When a K atom occupying a Sc lattice site (KSc) in wolframite-type ScNbO4 in P2/c (on 1 of 8 sublattice sites) is calculated with r2SCAN+rVV10, the substitution energy is 10.26 eV.
We ran r2SCAN+rVV10 on CoNiCu3 in Imm2 and found that its DOS near EF (about ±0.4 eV) is 0.567 states/eV per atom, its spin polarization ratio near the Fermi energy is -46.81 % and its maximum spin magnetic moment on a single atom is 1.997 μB.